DFT results

gas-phase reaction cyclo[C(CH2CH3)CH2CH2CH2CH] → cyclo[C(CH2CH3)CHCH2CHCH] + H2; transition-state theory on PBE0-D3(BJ) with Lindemann falloff (remark: the same calculation in ωB97M-V missed its lab check on main-group rates); base-10 logarithm of the reaction rate constant in s⁻¹ at 300 °C in N2 at 100 Pa: -8.7
gas-phase EI fragmentation C2HF + e⁻ → [C2F]⁺ + H + 2e⁻, parent molecule: fluoroacetylene; r2SCAN-D4//ωB97X-D3(BJ); minimum energy thermochemically required for the reaction at 0 K: 16.50 eV
gas-phase dissociative ionization e⁻ + CoH(chd) → CoH⁺ + chd + 2 e⁻, chd: 1,3-cyclohexadiene; ωB97M-V//ωB97X-D3(BJ) (remark: not checked against measurements); minimum energy thermochemically required for the reaction at 0 K: 9.58 eV
amorphous In-Ga-Zn oxide (In:Ga:Zn = 3:1:1), O atom (neighbours Zn at 1.91 Å (which has 4 O), Zn at 1.99 Å (4 O), Zn at 2.08 Å (4 O), In at 2.27 Å (6 O); 2.49 Å from the defect) at an O vacancy holding two H (charge +1; as two H on metals; the missing O was bonded to 1 In and 3 Zn; nearest metals Zn at 2.0 Å, Zn at 2.1 Å, In at 2.2 Å, Zn at 2.8 Å and Zn at 3.3 Å); HSE06 on r2SCAN geometries (remark: a learned potential made the glass; the structure isn't a minimum in HSE06; this form is never the stable one in HSE06); isotropic hyperfine interaction constant of the ¹⁷O nucleus: -13.6 MHz; principal ¹⁷O hyperfine coupling constant of smallest magnitude: 11.6 MHz; ¹⁷O hyperfine principal value (intermediate in magnitude): 12.0 MHz; ¹⁷O hyperfine principal value (largest in magnitude): -64.3 MHz
monoclinic (P21/c) HfO2 with La on 6.25% of the cation sites and compensating vacancies on 1.56% of the O sites, clamped to the polar phase's (111) plane at +1% biaxial strain, in its own lowest orientation, one quasi-random Hf30La2O63 cell; r2SCAN+rVV10; average volume per cation: 33.38 Å³; average biaxial film stress σf (compressive negative): -5.1 GPa
non-crystalline InGaZnO4, In atom (bonded to 6 O; 3.80 Å from the defect) at an O vacancy holding two H (charge 0; as two H on metals; the missing O was bonded to 2 Ga and 1 Zn; nearest metals Ga at 1.7 Å, Ga at 1.9 Å, Zn at 2.0 Å, Zn at 3.8 Å and In at 3.9 Å); LAK on r2SCAN geometries (remark: such values missed their lab check, which had only other elements; a learned potential made the glass; the sign means little, as η is near 1); QCC C_Q for In-115: -241 MHz
gallium zinc oxide (amorphous, 2 Ga per 1 Zn), Ga atom (bonded to 4 O; 3.33 Å from the defect) at an O vacancy holding one H (charge -1; as H on metal; the missing O was bonded to 2 Ga and 1 Zn; nearest metals Ga at 1.4 Å, Zn at 1.5 Å, Ga at 2.1 Å, Zn at 3.1 Å and Ga at 3.3 Å); DFT (r2SCAN) (remark: such values missed their lab check; a learned potential made the glass; metals trap two of the electrons, and in HSE06 such forms are almost never as stable as charge +1; the sign means little, as η is near 1); gallium-71 quadrupolar coupling C_Q: -13.7 MHz; EFG asymmetry parameter η: 0.92
reaction [Ru(H2O)6]³⁺ + C6H4N3⁻ ⇌ [Ru(C6H5N3)(OH)(H2O)4]²⁺ + H2O in aqueous solution, ligand, in any protonation state: benzotriazole; ωB97M-V/SMD//B3LYP-D4 with 12 explicit outer waters (remark: this method missed its lab check; the method's mean absolute error on like measurements is 1.8 log units); log₁₀ K_bind (25 °C): 14.3; standard reaction Gibbs energy at 25 °C: -81.5 kJ/mol
amorphous In-Ga-Zn oxide (In:Ga:Zn = 1:1:2), O atom (neighbours Ga at 1.92 Å (which has 6 O), In at 2.01 Å (5 O), In at 2.28 Å (6 O); 2.87 Å from the defect) at an O vacancy holding one H (charge +1; as H on metal; the missing O was bonded to 1 In, 1 Ga and 2 Zn; nearest metals Zn at 1.9 Å, Zn at 1.9 Å, In at 2.3 Å, Ga at 2.9 Å and Ga at 3.6 Å); HSE06 ΔSCF on r2SCAN geometries (remark: not checked against measurements; a learned potential made the glass; without the cell's charged background, about 0.2 eV higher per unit of positive charge); XPS chemical shift ΔEb of the O 1s level relative to its mean in the defect-free film: -0.96 eV
non-crystalline Si3N4 with 4.3 surface NH2 and 4.3 surface NH per square nanometer, tetrakis(dimethylamido)hafnium adsorbed on a full inhibitor layer of CF3COOH (bound by CF3COOH + NH2* → C2O2F3* + NH3; 3.4 per nm²), less one molecule per cell,, 1.16 nm² periodic slab model; HSE06-D3(BJ)//r2SCAN+rVV10 (remark: not checked against measurements; one patch of a glass that a learned potential made; the slab has a lower form); E_ads of the molecule (negative = bound): -0.76 eV
gaseous WO2Me2; PBE0-D3(BJ); electric dipole moment: 3.85 D; E_HOMO: -8.76 eV; calculated energy difference between the LUMO and the HOMO: 6.38 eV; zero-point vibrational energy (ZPVE): 201.7 kJ/mol; S° at T = 298 K: 364 J/(mol K); calculated harmonic wavenumber of the strongest IR absorption band: 1017 cm⁻¹
indium zinc oxide (amorphous, 1 In per 3 Zn), O atom (bonded to 1 In and 3 Zn; 2.96 Å from the defect) at an O vacancy holding one H (charge -1; as H on metal; the missing O was bonded to 1 In and 3 Zn; nearest metals Zn at 1.5 Å, Zn at 1.7 Å, Zn at 1.8 Å, Zn at 2.6 Å and Zn at 2.9 Å); HSE06 on r2SCAN geometries (remark: such values missed their lab check; a learned potential made the glass; metals trap two of the electrons, and in HSE06 such forms are almost never as stable as charge +1; the sign means little, as η is near 1); NQCC C_Q for ¹⁷O: -1.63 MHz